Computed values

Hg(NO3)(OH) [No. 14] was studied in r²SCAN+rVV10, where its atomic volume equals 12 A^3/atom.
Mg4As2O [I4/mmm] was studied in DFT-r2SCAN, where its atomic volume equals 16 A^3/atom.